Computed values

compound	space group	case	method	result
(113)-oriented FeNi9Ga2 surface	P4/mmm	-	RPBE	adsorption energy of CO by RPBE -1.73 eV
Gd12Ta3VO28	C2/m	-	r2SCAN meta-GGA	volume 13 Å³/atom
(100)-oriented In3GaP4 surface	P-43m	-	r2SCAN meta-GGA	surface energy 1.0 J/m2
ditantalum silicide (Ta2Si)	I4/mcm	(211) face	r2SCAN meta-GGA	work function 4.4 eV